DFT results

In the lab, bulk ZnS (4H, P63mc) shows a band gap of 3.85 eV. At the LDA level, the (11-20) surface of 4H-zinc monosulfide (7.6 Å film) shows a calculated minimum vertical band gap of 2.588 eV. According to HSE06, the (11-20) surface of ordered Ga0.5Al0.5As0.5Sb0.5 [P3m1] (6.3 Å film) has a calculated minimum vertical band gap of 1.494 eV. Experimentally, bulk SnS2 (CdI2 type (C6), P-3m1) has a smallest direct gap of 2.88 eV (direct transition, optical absorption). According to PBEsol+D3(BJ), a 2D slab of 4H-stannic sulfide (2 layers) has a calculated minimum vertical band gap of 1.660 eV. In the lab, bulk Sb2Se3 (orthorhombic, Pnma) shows a smallest direct gap of 1.17 eV (298 K). According to r2SCAN+rVV10, a 2D slab of diantimony triselenide [Pnma] (3 layers) has a calculated minimum vertical band gap of 1.082 eV. According to PBE, the (010) surface of ordered MgS0.5Te0.5 [Cm] (6.5 Å film) has a calculated minimum vertical band gap of 2.436 eV. According to PBE+D3, the (001) surface of zinc tin oxide (ZnSn2O5) [Cmcm] (15.6 Å film) has a calculated minimum vertical band gap of 0.703 eV. At the PBE+D3(BJ) level, PTeAsSe2 [Cm] (remark: doubtful: the gap is so narrow that the bands may be crossed or inverted) shows a calculated minimum vertical band gap of 0.214 eV. As measured, bulk HfO2 (phase not stated) has a smallest direct gap of 5.9 eV. At the PBEsol level, the (010) surface of o-hafnium(IV) oxide [Pca21] (15.1 Å film) shows a calculated minimum vertical band gap of 3.608 eV.